a free-standing (-111) film of 8 cation layers cut from monoclinic (P21/c) ZrO2, with 4 H2O taken up on each face per 44 Å² cell | PBEsol on r2SCAN+rVV10 geometries (remark: the same calculation in r2SCAN+rVV10 missed its lab check) | γ_surf (mean of both faces, relative to the crystal and free H2O at 0 K): -0.50 J/m^2 | ΔE per adsorbed H2O with respect to the clean film (negative when adsorption is favored): -1.095 eV